Relaxed structures from a DFT study of an O vacancy near the interface of HfSiO4 on Si(001)

They can include metastable forms and reference structures, such as a clean host or a free molecule. Learned potentials proposed many of the starting structures, and made any amorphous part.

A periodic cell (H4Hf19O87Si123, charge -2), relaxed in r2SCAN:
233
Lattice="10.8885 0 0 0 10.8885 0 -1.2979 0.0441 32.6726" pbc="T T T"
O 1.199 3.914 0.058
Si 4.8 5.686 0.066
O 9.24 1.421 0.153
Si 0.257 5.2 0.49
Si 5.653 10.24 0.468
Si 7.429 8.609 0.629
Si 10.349 0.343 0.704
Si 8.119 2.486 0.7
Si 2.568 7.881 0.689
Si 2.287 2.876 0.764
Si 6.369 6.781 1.667
Si 6.489 1.221 1.802
Si 3.885 4.187 1.818
Si 9.344 4.166 1.779
Si 3.862 9.479 1.836
Si 9.195 9.543 1.877
Si 1.048 1.395 2.055
Si 1.139 6.705 2.069
Si 5.178 2.698 3.127
Si 7.853 5.484 3.055
Si 5.141 8.084 3.241
Si 10.571 8.154 3.217
Si 2.476 10.848 3.215
Si 10.599 2.823 3.321
Si 7.873 10.885 3.295
Si 2.55 5.395 3.369
Si 6.562 4.074 4.493
Si 9.179 6.8 4.547
Si 3.811 1.37 4.557
Si 9.231 1.405 4.624
Si 1.087 9.507 4.575
Si 6.506 9.485 4.606
Si 1.11 4.091 4.692
Si 3.833 6.805 4.699
Si 10.624 0.015 5.928
Si 5.224 5.412 5.948
Si 10.572 5.478 5.943
Si 5.152 10.891 5.935
Si 2.459 2.683 5.983
Si 7.877 2.759 5.954
Si 7.875 8.145 5.966
Si 2.432 8.179 5.984
Si 1.086 1.341 7.348
Si 6.519 1.373 7.296
Si 3.83 4.073 7.306
Si 9.244 4.104 7.333
Si 1.052 6.821 7.317
Si 3.795 9.55 7.34
Si 9.256 9.534 7.288
Si 6.541 6.782 7.355
Si 2.445 5.451 8.629
Si 7.888 10.892 8.634
Si -0.281 2.73 8.678
Si 5.18 2.729 8.668
Si 7.906 5.445 8.721
Si -0.286 8.189 8.668
Si 5.157 8.167 8.682
Si 2.444 10.892 8.717
Si 3.831 1.388 10.039
Si 9.217 1.362 10.023
Si 1.109 4.104 10.021
Si 3.772 6.805 10.036
Si 6.547 9.537 10.033
Si 6.521 4.079 10.067
Si 9.258 6.843 10.055
Si 1.072 9.514 10.061
Si 5.192 0.024 11.377
Si 7.858 2.69 11.411
Si 2.497 2.773 11.373
Si -0.247 5.479 11.363
Si 5.148 5.467 11.392
Si 2.428 8.154 11.42
Si 7.89 8.184 11.415
Si -0.313 10.888 11.363
Si 1.108 1.372 12.621
Si 9.252 4.109 12.657
Si 3.832 9.55 12.714
Si 6.495 1.345 12.843
Si 3.835 4.116 12.815
Si 1.075 6.799 12.82
Si 6.498 6.829 12.764
Si 9.235 9.556 12.796
Si -0.222 2.752 13.899
Si 2.443 0.04 13.975
Si 7.862 5.399 14.013
Si -0.316 8.175 14.149
Si 5.175 8.248 14.118
Si 5.158 2.739 14.218
Si 2.478 5.474 14.18
Si 7.855 10.86 14.202
Si 9.327 1.456 15.279
Si 1.062 4.032 15.39
Si 9.087 6.821 15.414
Si 1.157 9.579 15.39
Si 3.659 1.379 15.486
Si 6.617 4.072 15.545
Si 3.863 6.88 15.527
Si 6.522 9.486 15.677
Si -0.496 5.293 16.542
Si -0.116 0.213 16.591
Si 5.632 5.872 16.675
Si 8.361 2.975 16.759
Si 2.74 8.531 16.782
Si 4.896 10.797 16.8
Si 2.015 2.454 16.855
Si 7.321 7.537 16.855
O 9.376 4.196 17.239
O 0.902 1.291 17.404
O 3.84 9.651 17.541
H 9.993 10.35 17.608
O 0.314 6.161 17.669
O 5.344 0.831 18.102
O 8.186 2.073 18.093
H 5.248 5.506 18.063
O 2.381 3.003 18.349
O 2.084 8.199 18.266
O 7.622 7.547 18.491
Hf 0.571 7.176 19.271
O 3.136 0.66 19.619
Si 4.768 1.018 19.591
O -0.335 0.477 19.833
O 9.906 8.578 19.767
Hf 3.182 9.423 19.804
Hf 8.818 1.755 19.929
Hf 1.492 2.102 19.913
O 9.79 5.907 20.007
O -0.139 3.277 20.135
O 4.132 7.751 20.123
O 5.071 2.461 20.236
O 7.5 0.414 20.304
O 4.3 5.065 20.268
O 1.912 6.273 20.332
Hf 8.228 7.318 20.338
O 1.268 9.261 20.306
O 8.302 3.661 20.461
Si -0.236 9.865 20.49
O 5.189 10.557 20.463
Si 9.698 4.409 20.714
Si 3.48 6.388 20.75
Si 4.203 3.627 21.003
O 2.669 3.164 21.069
O 7.58 9.011 21.267
Si 6.603 10.39 21.43
O 7.027 6.244 21.656
O 1.357 0.969 21.887
O 9.313 1.68 22.112
O 3.153 9.782 22.051
O -0.633 9.916 22.056
O 9.949 4.754 22.292
O 3.582 6.585 22.335
O 9.27 7.385 22.361
O 4.861 3.897 22.505
O 5.722 9.271 22.607
Si 2.636 0.31 22.705
O 6.885 0.595 22.652
O 3.798 1.374 22.954
Si 7.994 1.696 23.117
Si 9.638 6.052 23.221
Hf 7.326 8.033 23.191
Hf -0.21 0.414 23.299
Hf 6.525 5.075 23.304
Hf 4.096 8.232 23.304
O 7.303 3.135 23.365
O 5.716 6.99 23.888
O 2.053 8.018 24.03
O 8.227 5.902 24.055
O 1.822 10.911 24.098
Hf 4.543 2.711 24.207
O 0.019 6.199 24.192
O 8.869 1.023 24.357
O 7.823 9.163 24.67
Si 1.311 6.848 24.893
O -0.267 10.055 24.962
O 5.658 1.364 25.059
O 5.605 4.417 25.191
O 2.41 5.698 25.247
O 3.962 9.225 25.166
O 2.998 3.156 25.363
Hf 1.725 9.463 25.727
Hf 8.836 10.359 25.806
Si 2.504 4.427 26.245
O 0.924 7.716 26.204
Si 5.881 1.139 26.623
Si 4.504 9.279 26.7
O 7.422 0.734 26.958
O 9.809 1.209 26.971
O 1.05 4.305 26.975
O 5.613 8.155 27.078
O 5.058 10.738 27.088
Hf 5.682 4.459 27.213
O 1.193 10.681 27.204
O 5.572 2.533 27.362
O 8.961 9.206 27.417
O 3.571 4.658 27.484
O 3.129 9.132 27.521
Si 0.191 0.806 27.832
O 7.594 4.728 27.774
O 1.114 2.044 28.42
Si 5.782 7.67 28.646
Hf 8.392 1.12 28.719
O 5.169 6.159 28.711
Hf 0.571 4.114 28.822
O 9.536 3.209 28.921
Si 8.479 8.902 28.924
Si 8.622 4.609 29.024
O 7.373 7.699 29
O 3.54 0.89 29.059
O -0.94 5.609 29.09
O -0.596 0.315 29.192
O 7.846 10.277 29.495
Si 2.305 1.72 29.591
O 4.9 8.613 29.589
O 5.181 3.85 29.722
O 1.612 5.725 29.671
Hf 3.344 9.826 29.711
O 7.128 2.099 29.8
Hf 3.642 5.079 29.766
O -1.075 8.504 29.829
O 2.389 3.334 29.924
O 1.633 8.792 29.977
O 7.701 4.564 30.367
Si 6.533 3.41 30.507
Hf 0.202 7.032 30.496
O 1.59 0.662 30.598
Hf 0.182 10.111 30.759
O 3.877 10.302 31.576
O -0.959 6.087 31.752
H 6.566 8.319 31.914
O 6.125 3.205 32.041
O -1.057 10.841 32.026
O 0.334 8.469 32.099
H 1.67 2.201 32.337
O 2.178 6.811 32.498

A periodic cell (H4Hf19O87Si123, charge -1, net moment 1 μB), relaxed in r2SCAN:
233
Lattice="10.8885 0 0 0 10.8885 0 -1.2979 0.0441 32.6726" pbc="T T T"
O 1.206 3.917 0.051
Si 4.813 5.688 0.075
O 9.246 1.421 0.151
Si 0.26 5.199 0.478
Si 5.656 10.24 0.452
Si 7.435 8.611 0.616
Si 10.354 0.34 0.698
Si 8.126 2.486 0.699
Si 2.293 2.874 0.749
Si 2.573 7.887 0.679
Si 6.383 6.786 1.666
Si 6.495 1.216 1.794
Si 3.896 4.177 1.808
Si 9.352 4.166 1.773
Si 3.864 9.487 1.826
Si 9.201 9.541 1.868
Si 1.056 1.395 2.044
Si 1.143 6.706 2.055
Si 7.861 5.485 3.05
Si 5.187 2.692 3.121
Si 5.146 8.09 3.232
Si 10.579 8.154 3.209
Si 2.481 10.851 3.21
Si 10.606 2.822 3.311
Si 7.878 10.882 3.286
Si 2.554 5.397 3.353
Si 6.568 4.073 4.485
Si 9.188 6.8 4.537
Si 3.817 1.37 4.551
Si 9.238 1.402 4.611
Si 1.093 9.506 4.566
Si 6.51 9.487 4.597
Si 1.117 4.088 4.678
Si 3.84 6.806 4.684
Si 10.63 0.013 5.921
Si 7.884 2.756 5.946
Si 5.23 5.412 5.939
Si 10.586 5.474 5.935
Si 5.159 10.89 5.931
Si 2.463 2.687 5.978
Si 7.878 8.147 5.957
Si 2.439 8.177 5.976
Si 1.089 1.342 7.339
Si 6.525 1.373 7.29
Si 3.836 4.075 7.299
Si 9.252 4.102 7.324
Si 1.058 6.821 7.311
Si 6.544 6.782 7.346
Si 3.801 9.548 7.332
Si 9.26 9.535 7.28
Si 2.449 5.45 8.627
Si 7.892 10.892 8.632
Si -0.275 2.729 8.676
Si 5.185 2.729 8.663
Si 7.908 5.444 8.714
Si -0.282 8.189 8.663
Si 5.164 8.166 8.68
Si 2.447 10.89 8.712
Si 3.835 1.388 10.033
Si 9.222 1.361 10.02
Si 1.113 4.102 10.018
Si 3.777 6.805 10.033
Si 9.262 6.841 10.047
Si 6.55 9.537 10.029
Si 6.523 4.079 10.061
Si 1.074 9.515 10.055
Si 5.194 0.025 11.376
Si 7.86 2.69 11.41
Si 2.501 2.771 11.373
Si -0.243 5.478 11.362
Si 5.151 5.464 11.392
Si 2.43 8.155 11.42
Si 7.894 8.182 11.413
Si -0.309 10.886 11.364
Si 1.109 1.372 12.622
Si 9.254 4.109 12.656
Si 3.835 9.55 12.713
Si 6.496 1.346 12.841
Si 3.838 4.116 12.815
Si 1.077 6.798 12.819
Si 6.499 6.828 12.761
Si 9.238 9.554 12.794
Si -0.221 2.752 13.907
Si 2.446 0.038 13.983
Si 7.862 5.399 14.02
Si 5.175 8.245 14.124
Si 5.159 2.74 14.223
Si 2.479 5.473 14.186
Si -0.314 8.172 14.153
Si 7.856 10.859 14.202
Si 9.326 1.453 15.282
Si 1.061 4.034 15.398
Si 9.09 6.821 15.419
Si 1.157 9.573 15.393
Si 3.664 1.379 15.492
Si 3.864 6.876 15.535
Si 6.614 4.073 15.553
Si 6.522 9.49 15.679
Si -0.119 0.206 16.596
Si -0.495 5.296 16.558
Si 5.632 5.872 16.689
Si 8.361 2.972 16.77
Si 2.74 8.529 16.799
Si 4.896 10.796 16.812
Si 2.014 2.451 16.867
Si 7.322 7.541 16.867
O 9.373 4.197 17.242
O 0.902 1.284 17.395
O 3.842 9.648 17.541
H 9.99 10.346 17.615
O 0.315 6.168 17.674
O 5.343 0.83 18.108
O 8.19 2.064 18.095
H 5.254 5.512 18.08
O 2.078 8.205 18.276
O 2.373 3 18.357
O 7.622 7.549 18.496
Hf 0.567 7.179 19.287
O 3.133 0.66 19.621
Si 4.765 1.017 19.599
O -0.337 0.476 19.838
O 9.901 8.58 19.773
Hf 3.179 9.426 19.835
Hf 8.815 1.752 19.941
Hf 1.49 2.105 19.936
O 9.788 5.908 20.011
O -0.14 3.279 20.142
O 4.132 7.751 20.122
O 5.068 2.462 20.237
O 7.492 0.414 20.31
O 4.299 5.066 20.267
O 1.912 6.275 20.338
Hf 8.226 7.319 20.35
O 1.261 9.255 20.319
O 8.3 3.661 20.459
Si -0.242 9.866 20.5
O 5.183 10.556 20.471
Si 9.694 4.41 20.719
Si 3.481 6.388 20.753
Si 4.205 3.63 21.006
O 2.669 3.169 21.08
O 7.577 9.012 21.275
Si 6.599 10.389 21.44
O 7.025 6.244 21.657
O 1.356 0.968 21.89
O 9.309 1.681 22.114
O 3.149 9.781 22.055
O -0.639 9.919 22.065
O 9.942 4.754 22.297
O 3.585 6.585 22.338
O 9.269 7.385 22.362
O 4.862 3.898 22.506
O 5.718 9.271 22.613
Si 2.633 0.309 22.711
O 6.881 0.597 22.659
O 3.797 1.371 22.952
Si 7.991 1.697 23.121
Si 9.636 6.054 23.226
Hf 7.325 8.034 23.2
Hf -0.214 0.417 23.307
Hf 6.525 5.075 23.302
Hf 4.098 8.227 23.315
O 7.302 3.138 23.368
O 5.715 6.989 23.895
O 2.051 8.019 24.034
O 8.223 5.909 24.058
O 1.819 10.913 24.103
Hf 4.536 2.71 24.205
O 0.017 6.2 24.197
O 8.868 1.027 24.36
O 7.816 9.169 24.675
Si 1.309 6.85 24.897
O -0.27 10.058 24.97
O 5.649 1.367 25.064
O 5.6 4.418 25.187
O 3.958 9.227 25.172
O 2.409 5.701 25.253
O 2.994 3.156 25.368
Hf 1.719 9.465 25.731
Hf 8.83 10.364 25.809
Si 2.497 4.426 26.245
O 0.923 7.717 26.21
Si 5.876 1.142 26.626
Si 4.503 9.279 26.702
O 7.419 0.744 26.959
O 9.804 1.212 26.973
O 1.043 4.307 26.976
O 5.603 8.147 27.084
O 5.065 10.734 27.093
Hf 5.684 4.46 27.196
O 1.189 10.678 27.215
O 5.568 2.538 27.366
O 8.947 9.21 27.419
O 3.563 4.654 27.491
O 3.129 9.136 27.528
Si 0.184 0.807 27.833
O 7.588 4.732 27.765
O 1.107 2.047 28.42
Hf 8.385 1.123 28.719
O 5.165 6.147 28.715
Si 5.773 7.663 28.651
Hf 0.559 4.115 28.818
O 9.527 3.216 28.92
Si 8.463 8.907 28.924
O 3.539 0.888 29.047
Si 8.612 4.615 29.018
O 7.362 7.699 29.007
O -0.949 5.616 29.083
O -0.604 0.32 29.195
O 7.832 10.282 29.497
Si 2.306 1.717 29.579
O 4.88 8.59 29.601
O 5.163 3.839 29.746
Hf 3.635 5.062 29.734
O 1.607 5.724 29.674
Hf 3.335 9.822 29.696
O 7.124 2.103 29.806
O -1.089 8.51 29.826
O 2.396 3.335 29.911
O 1.624 8.787 29.966
O 7.688 4.574 30.359
Si 6.53 3.412 30.513
Hf 0.182 7.033 30.472
O 1.592 0.66 30.589
Hf 0.181 10.111 30.749
O 3.874 10.302 31.565
O -0.963 6.086 31.742
H 6.572 8.314 31.904
O 6.13 3.213 32.05
O -1.051 10.833 32.026
O 0.34 8.459 32.087
H 1.671 2.199 32.319
O 2.21 6.823 32.519

A periodic cell (H4Hf19O87Si123, charge +1, net moment 1 μB), relaxed in r2SCAN:
233
Lattice="10.8885 0 0 0 10.8885 0 -1.2979 0.0441 32.6726" pbc="T T T"
O 1.268 3.917 0.048
O 3.692 6.755 0.027
O 9.295 1.409 0.146
Si 5.666 10.222 0.425
Si 0.302 5.191 0.456
Si 4.88 5.703 0.547
Si 7.472 8.625 0.616
Si 10.378 0.318 0.727
Si 8.179 2.482 0.696
Si 2.631 7.87 0.691
Si 2.328 2.862 0.757
Si 6.525 1.209 1.768
Si 9.404 4.157 1.776
Si 6.524 6.853 1.825
Si 3.892 9.495 1.834
Si 9.216 9.539 1.901
Si 3.863 4.101 1.974
Si 1.166 6.701 2.042
Si 1.089 1.387 2.052
Si 7.949 5.46 3.115
Si 5.246 2.645 3.176
Si 10.612 8.146 3.216
Si 2.515 10.852 3.224
Si 10.642 2.816 3.319
Si 5.162 8.133 3.289
Si 7.888 10.887 3.294
Si 2.528 5.417 3.418
Si 6.609 4.063 4.513
Si 3.847 1.349 4.587
Si 9.265 1.399 4.612
Si 9.248 6.8 4.578
Si 1.125 9.501 4.57
Si 6.539 9.511 4.638
Si 1.12 4.075 4.72
Si 3.866 6.809 4.71
Si -0.233 0.007 5.923
Si 2.492 2.682 5.997
Si 7.921 2.746 5.966
Si 5.259 5.407 5.952
Si 10.614 5.469 5.983
Si 7.908 8.147 5.973
Si 2.462 8.179 5.997
Si 5.182 10.887 5.977
Si 1.111 1.335 7.346
Si 6.555 1.374 7.311
Si 3.863 4.074 7.31
Si 9.273 4.095 7.35
Si 1.092 6.82 7.333
Si 9.289 9.535 7.289
Si 6.57 6.781 7.354
Si 3.823 9.54 7.357
Si 2.479 5.447 8.646
Si 7.919 10.887 8.647
Si -0.25 2.72 8.693
Si 5.209 2.729 8.679
Si 7.925 5.44 8.732
Si -0.259 8.187 8.677
Si 5.189 8.158 8.698
Si 2.465 10.887 8.729
Si 3.856 1.386 10.041
Si 9.245 1.356 10.032
Si 1.137 4.099 10.027
Si 3.803 6.8 10.048
Si 6.574 9.534 10.038
Si 6.54 4.078 10.075
Si 9.284 6.837 10.055
Si 1.091 9.512 10.067
Si 5.215 0.022 11.389
Si 7.878 2.687 11.424
Si 2.522 2.767 11.39
Si -0.222 5.474 11.377
Si 5.168 5.456 11.413
Si 2.448 8.151 11.434
Si 7.916 8.178 11.427
Si -0.291 10.881 11.383
Si 1.126 1.37 12.632
Si 9.272 4.105 12.665
Si 3.853 9.547 12.719
Si 3.853 4.111 12.832
Si 1.095 6.796 12.83
Si 6.518 6.822 12.767
Si 9.256 9.549 12.807
Si 6.514 1.345 12.851
Si -0.209 2.746 13.932
Si 2.462 0.034 14.004
Si 7.878 5.395 14.041
Si 5.186 8.236 14.14
Si 5.174 2.736 14.243
Si 2.492 5.466 14.207
Si -0.296 8.168 14.17
Si 7.875 10.858 14.215
Si 9.34 1.445 15.305
Si 1.068 4.035 15.417
Si 9.108 6.819 15.433
Si 1.171 9.567 15.408
Si 3.68 1.376 15.507
Si 6.622 4.073 15.57
Si 3.877 6.863 15.554
Si 6.533 9.495 15.677
Si -0.106 0.197 16.624
Si -0.484 5.299 16.587
Si 5.647 5.871 16.716
Si 8.369 2.972 16.789
Si 2.752 8.519 16.819
Si 4.907 10.784 16.82
Si 2.026 2.452 16.887
Si 7.332 7.552 16.868
O 9.379 4.199 17.257
O 0.915 1.281 17.406
O 3.86 9.634 17.534
H 10.007 10.331 17.638
O 0.335 6.178 17.681
O 5.359 0.817 18.106
O 8.19 2.055 18.099
H 5.286 5.523 18.112
O 2.083 8.207 18.287
O 2.378 3.009 18.368
O 7.624 7.576 18.487
Hf 0.562 7.195 19.302
O 3.127 0.657 19.601
Si 4.759 1.014 19.588
O -0.346 0.49 19.841
O 9.892 8.6 19.765
Hf 1.476 2.1 19.938
Hf 3.176 9.43 19.86
Hf 8.804 1.762 19.955
O 9.783 5.922 19.996
O -0.147 3.285 20.13
O 4.13 7.754 20.128
O 5.057 2.472 20.192
O 4.269 5.073 20.221
O 7.471 0.433 20.314
Hf 8.229 7.345 20.34
O 1.248 9.264 20.313
O 1.896 6.294 20.36
O 8.293 3.675 20.454
Si -0.251 9.879 20.501
O 5.168 10.56 20.474
Si 9.692 4.422 20.704
Si 3.472 6.391 20.749
Si 4.188 3.635 20.953
O 2.66 3.163 21.076
O 7.576 9.03 21.274
Si 6.587 10.397 21.441
O 7.013 6.266 21.61
O 1.349 0.964 21.885
O 3.128 9.761 22.049
O 9.301 1.684 22.12
O -0.649 9.927 22.067
O 9.942 4.763 22.281
O 3.598 6.564 22.335
O 9.265 7.393 22.348
O 4.868 3.896 22.441
O 5.709 9.273 22.607
Si 2.619 0.292 22.703
O 6.872 0.596 22.667
O 3.811 1.328 22.919
Si 7.978 1.701 23.123
Hf 6.524 5.084 23.212
Si 9.627 6.059 23.209
Hf 7.326 8.044 23.194
Hf -0.227 0.425 23.308
O 7.284 3.143 23.336
Hf 4.1 8.216 23.304
O 5.719 6.991 23.877
O 8.205 5.912 24.023
O 2.047 8.011 24.029
Hf 4.562 2.692 24.113
O 1.805 10.913 24.099
O -0.003 6.203 24.195
O 8.854 1.039 24.37
O 7.802 9.171 24.679
Si 1.297 6.843 24.881
O 5.709 1.428 25.038
O -0.286 10.062 24.974
O 5.595 4.442 25.081
O 3.941 9.256 25.142
O 2.388 5.674 25.221
O 3.002 3.12 25.276
Hf 1.692 9.461 25.718
Hf 8.808 10.371 25.809
Si 2.468 4.362 26.147
O 0.929 7.698 26.208
Si 5.868 1.203 26.607
Si 4.499 9.359 26.66
O 1.05 4.232 26.938
O 7.378 0.731 26.982
O 9.766 1.189 27.005
Hf 5.784 4.511 27.035
O 4.963 10.849 27.041
O 5.663 8.299 27.056
O 5.593 2.613 27.345
O 1.131 10.604 27.255
O 3.566 4.582 27.399
O 8.934 9.235 27.437
O 3.151 9.138 27.513
O 7.661 4.738 27.65
Si 0.138 0.752 27.859
O 1.07 1.996 28.42
O 5.207 6.125 28.442
Si 5.781 7.662 28.563
Hf 8.338 1.114 28.736
Hf 0.535 4.069 28.778
O 9.509 3.211 28.913
Si 8.433 8.917 28.929
Si 8.61 4.621 28.956
O -0.943 5.612 29.027
O 7.351 7.689 28.985
O 3.506 0.841 29.068
O -0.649 0.303 29.238
Hf 3.596 5.038 29.381
O 7.775 10.276 29.517
Si 2.276 1.688 29.576
O 1.617 5.721 29.61
O 4.815 8.424 29.59
Hf 3.334 9.754 29.657
O 7.067 2.152 29.772
O 2.385 3.33 29.819
O -1.128 8.51 29.844
O 5.108 3.945 29.857
O 1.596 8.782 29.892
O 7.659 4.628 30.274
Hf 0.144 7.019 30.385
Si 6.517 3.465 30.509
O 1.549 0.689 30.633
Hf 0.192 10.095 30.757
O 3.869 10.234 31.544
O -0.931 6.053 31.705
H 6.608 8.242 31.929
O 0.459 8.366 32.035
O 6.207 3.252 32.063
O -1.023 10.722 32.095
H 1.781 2.228 32.352

A periodic cell (H4Hf19O87Si123, charge +2), relaxed in r2SCAN:
233
Lattice="10.8885 0 0 0 10.8885 0 -1.2979 0.0441 32.6726" pbc="T T T"
O 1.206 3.918 0.041
Si 4.834 5.687 0.05
O 9.247 1.428 0.149
Si 0.266 5.208 0.441
Si 5.659 10.238 0.421
Si 7.442 8.611 0.581
Si 10.355 0.346 0.68
Si 8.125 2.497 0.676
Si 2.298 2.876 0.722
Si 2.581 7.89 0.65
Si 6.394 6.787 1.638
Si 9.359 4.175 1.745
Si 6.496 1.217 1.763
Si 3.905 4.18 1.778
Si 3.868 9.49 1.803
Si 9.198 9.542 1.84
Si 1.059 1.404 2.025
Si 1.149 6.708 2.028
Si 7.865 5.492 3.025
Si 5.188 2.692 3.092
Si 5.152 8.094 3.203
Si 10.581 8.156 3.177
Si 2.483 10.853 3.185
Si 10.603 2.833 3.287
Si 2.554 5.394 3.324
Si 7.875 10.885 3.257
Si 6.576 4.069 4.444
Si 3.826 1.366 4.516
Si 9.2 6.796 4.502
Si 1.098 9.501 4.528
Si 9.244 1.398 4.571
Si 1.127 4.084 4.646
Si 3.851 6.799 4.643
Si 6.518 9.481 4.561
Si 10.632 0.008 5.895
Si 7.886 2.755 5.92
Si 5.238 5.407 5.914
Si 10.589 5.473 5.915
Si 7.883 8.145 5.934
Si 2.443 8.172 5.945
Si 5.164 10.886 5.908
Si 2.47 2.683 5.955
Si 9.27 9.524 7.245
Si 1.098 1.33 7.3
Si 6.536 1.361 7.253
Si 3.849 4.066 7.264
Si 9.262 4.09 7.287
Si 1.073 6.812 7.275
Si 6.557 6.771 7.308
Si 3.812 9.534 7.291
Si 5.191 2.719 8.649
Si 2.461 5.442 8.614
Si -0.274 8.18 8.647
Si 7.899 10.882 8.618
Si -0.267 2.717 8.661
Si 7.913 5.433 8.7
Si 5.172 8.157 8.664
Si 2.452 10.879 8.693
Si 9.236 1.345 9.994
Si 3.844 1.368 10.004
Si 1.126 4.087 9.987
Si 6.534 4.062 10.035
Si 3.794 6.793 10.007
Si 9.275 6.824 10.018
Si 1.09 9.498 10.028
Si 6.559 9.523 10
Si 7.872 2.675 11.409
Si 2.508 2.758 11.376
Si 5.16 5.446 11.393
Si -0.23 5.462 11.36
Si 2.444 8.143 11.422
Si 7.901 8.166 11.408
Si -0.3 10.869 11.366
Si 5.2 10.898 11.377
Si 1.121 1.353 12.612
Si 9.264 4.096 12.641
Si 6.506 6.815 12.746
Si 3.85 9.532 12.707
Si 6.504 1.332 12.824
Si 3.849 4.1 12.807
Si 1.093 6.778 12.803
Si 9.247 9.53 12.778
Si -0.218 2.736 13.941
Si 2.456 0.024 14.016
Si 7.875 5.383 14.046
Si 5.171 2.727 14.236
Si 2.492 5.46 14.208
Si -0.302 8.147 14.156
Si 5.18 8.223 14.155
Si 7.859 10.838 14.202
Si 9.32 1.418 15.28
Si 1.077 4.023 15.406
Si 9.101 6.813 15.424
Si 1.159 9.536 15.387
Si 3.683 1.379 15.497
Si 6.618 4.061 15.566
Si 3.865 6.855 15.564
Si 6.537 9.481 15.68
Si -0.134 0.158 16.599
Si -0.475 5.296 16.605
Si 5.634 5.849 16.729
Si 8.376 2.942 16.807
Si 4.906 10.789 16.843
Si 2.009 2.426 16.908
Si 7.335 7.528 16.91
Si 2.736 8.525 16.851
O 9.387 4.179 17.227
O 0.905 1.241 17.314
O 3.855 9.64 17.495
H 9.99 10.306 17.63
O 0.329 6.185 17.682
O 5.352 0.816 18.125
O 8.217 2.023 18.103
H 5.261 5.477 18.116
O 2.05 8.233 18.296
O 2.343 2.966 18.384
O 7.637 7.544 18.51
Hf 0.571 7.184 19.339
O 3.138 0.655 19.627
Si 4.772 1.014 19.625
O 9.9 8.584 19.79
O -0.319 0.465 19.854
Hf 8.829 1.729 19.99
Hf 1.508 2.119 20.049
O 9.802 5.905 20.018
Hf 3.184 9.444 19.984
O 4.145 7.754 20.082
O 5.076 2.467 20.235
O -0.119 3.283 20.174
O 7.484 0.41 20.326
O 4.331 5.069 20.262
O 1.941 6.272 20.336
O 8.315 3.653 20.44
Hf 8.232 7.314 20.403
O 1.253 9.216 20.38
Si -0.244 9.859 20.538
O 5.18 10.558 20.503
Si 9.699 4.408 20.737
Si 3.515 6.395 20.747
Si 4.245 3.645 21.027
O 2.702 3.2 21.123
O 7.585 9.013 21.301
Si 6.603 10.386 21.479
O 7.035 6.241 21.671
O 1.377 0.968 21.915
O 9.314 1.68 22.12
O 3.154 9.786 22.094
O -0.644 9.93 22.097
O 9.929 4.752 22.312
O 3.62 6.609 22.325
O 9.286 7.383 22.36
O 4.899 3.904 22.519
O 5.722 9.268 22.635
O 6.891 0.605 22.682
Si 2.649 0.321 22.762
O 3.817 1.378 22.956
Si 8.004 1.701 23.143
Si 9.653 6.059 23.241
Hf 7.345 8.036 23.237
Hf 6.551 5.066 23.34
Hf -0.207 0.415 23.355
O 7.339 3.151 23.384
Hf 4.132 8.207 23.374
O 5.734 6.99 23.933
O 1.825 0.042 24.141
O 8.24 5.943 24.076
O 2.08 8.021 24.057
Hf 4.538 2.721 24.227
O 0.044 6.204 24.191
O 8.889 1.036 24.374
O 7.817 9.195 24.684
Si 1.329 6.849 24.91
O -0.264 10.056 24.993
O 5.65 1.378 25.074
O 5.606 4.422 25.186
O 3.969 9.256 25.189
O 2.431 5.699 25.257
O 2.994 3.15 25.383
Hf 1.726 9.46 25.766
Hf 8.832 10.374 25.837
Si 2.492 4.424 26.25
O 0.936 7.708 26.226
Si 5.88 1.159 26.639
Si 4.522 9.303 26.715
O 7.423 0.76 26.963
O 9.808 1.213 26.976
O 1.035 4.315 26.969
O 5.62 8.172 27.094
O 5.07 10.756 27.118
Hf 5.696 4.477 27.201
O 1.171 10.644 27.266
O 5.577 2.558 27.375
O 8.933 9.211 27.43
O 3.555 4.65 27.504
O 3.143 9.143 27.536
Si 0.18 0.809 27.845
O 7.594 4.75 27.761
O 1.111 2.051 28.41
Hf 8.377 1.143 28.728
O 5.167 6.154 28.691
Si 5.771 7.673 28.655
Hf 0.554 4.115 28.81
O 9.524 3.234 28.922
Si 8.443 8.924 28.934
O 3.543 0.89 29.044
Si 8.611 4.635 29.016
O 7.353 7.709 29.034
O -0.949 5.635 29.077
O -0.618 0.35 29.213
O 7.819 10.302 29.504
Si 2.309 1.722 29.57
O 4.861 8.579 29.612
O 5.162 3.857 29.741
Hf 3.627 5.066 29.682
O 1.603 5.732 29.664
Hf 3.323 9.821 29.668
O 7.123 2.118 29.827
O -1.101 8.532 29.828
O 2.392 3.34 29.906
O 1.607 8.782 29.948
O 7.687 4.597 30.359
Hf 0.168 7.044 30.419
Si 6.528 3.437 30.507
O 1.595 0.661 30.58
Hf 0.184 10.116 30.73
O 3.864 10.306 31.555
O -0.964 6.1 31.725
H 6.59 8.305 31.877
O -1.035 10.827 32.036
O 6.125 3.244 32.051
O 0.35 8.454 32.073
H 1.673 2.184 32.304
O 2.249 6.834 32.543
